Calculated properties

We ran DFT (r2SCAN) on MgHfRuRh in F4̄3m, cubic and found that its reflectance dip wavelength is 500 nm and its reflectance R(λ_dip) is 38 %.

We ran DFT (r2SCAN) on TaNb₂Ru in P4/mmm, tetragonal and found that its reflectance dip wavelength is 740 nm and its reflectance R(λ_dip) is 66 %.

We ran DFT (r2SCAN) on Li₄Sr₂PbSn in Pmm2, orthorhombic and found that its reflectance dip wavelength is 410 nm and its reflectance R(λ_dip) is 46 %.

We ran DFT (r2SCAN) on BaAuZn in P6₃/mmc, hexagonal and found that its reflectance dip wavelength is 660 nm and its reflectance R(λ_dip) is 57 %.

We ran DFT (r2SCAN) on TaAgAl in P21/m and found that its reflectance dip wavelength is 740 nm and its reflectance R(λ_dip) is 50 %.

We ran DFT (r2SCAN) on Ca2Ni4GeP3 in P-4m2 and found that its reflectance dip wavelength is 400 nm and its reflectance R(λ_dip) is 28 %.

When Fe₃Co in P4/nmm, tetragonal is calculated with DFT (r2SCAN), the reflectance dip wavelength is 490 nm and the reflectance R(λ_dip) is 51 %.

We ran DFT (r2SCAN) on HfZrNi₂Pd₂In₂ in P4̄m2, tetragonal and found that its reflectance dip wavelength is 720 nm and its reflectance R(λ_dip) is 44 %.

We ran DFT (r2SCAN) on La₂CuGe₃ in P6̄m2, hexagonal and found that its reflectance dip wavelength is 730 nm and its reflectance R(λ_dip) is 51 %.

We ran DFT (r2SCAN) on double hexagonal close-packed cerium in P6₃/mmc, hexagonal and found that its reflectance dip wavelength is 660 nm and its reflectance R(λ_dip) is 69 %.

We ran DFT (r2SCAN) on ScAgIn in P6̄m2, hexagonal and found that its reflectance dip wavelength is 430 nm and its reflectance R(λ_dip) is 39 %.

We ran DFT (r2SCAN) on Ba2SrCaAg in P4/mmm and found that its reflectance dip wavelength is 460 nm and its reflectance R(λ_dip) is 44 %.

When Mg₃HfPd₁₂ in P4/mmm, tetragonal is calculated with DFT (r2SCAN), the reflectance dip wavelength is 740 nm and the reflectance R(λ_dip) is 50 %.

When Mg₃PtAl₃Sn₂ in P6̄2m, hexagonal is calculated with DFT (r2SCAN), the reflectance dip wavelength is 490 nm and the reflectance R(λ_dip) is 59 %.

We ran DFT (r2SCAN) on LaCuGa₃ in I4̄m2, tetragonal and found that its reflectance dip wavelength is 700 nm and its reflectance R(λ_dip) is 53 %.

When Zr₃Rh₂Pd in P4/mmm, tetragonal is calculated with DFT (r2SCAN), the reflectance dip wavelength is 460 nm and the reflectance R(λ_dip) is 30 %.

We ran r²SCAN+rVV10 on Sr₂IrSi in R3m, rhombohedral and found that its reflectance dip wavelength is 620 nm and its reflectance R(λ_dip) is 41 %.

We ran DFT (r2SCAN) on Ta₂RuSi₂ in P4/mbm, tetragonal and found that its reflectance dip wavelength is 740 nm and its reflectance R(λ_dip) is 48 %.

When PtAlSi in F4̄3m, cubic is calculated with DFT (r2SCAN), the reflectance dip wavelength is 500 nm and the reflectance R(λ_dip) is 14 %.

When Zr2MoZn in P4/mmm is calculated with DFT (r2SCAN), the reflectance dip wavelength is 500 nm and the reflectance R(λ_dip) is 47 %.

We ran DFT (r2SCAN) on Co₂FeGa in P4/mmm, tetragonal and found that its reflectance dip wavelength is 740 nm and its reflectance R(λ_dip) is 51 %.

When MgRhZn₂ in P4/mmm, tetragonal is calculated with DFT (r2SCAN), the reflectance dip wavelength is 450 nm and the reflectance R(λ_dip) is 39 %.

When LaPtAs in P6₃/mmc, hexagonal is calculated with DFT (r2SCAN), the reflectance dip wavelength is 520 nm and the reflectance R(λ_dip) is 38 %.

When Y₂PdZn₁₆ in R3m, rhombohedral is calculated with DFT (r2SCAN), the reflectance dip wavelength is 570 nm and the reflectance R(λ_dip) is 54 %.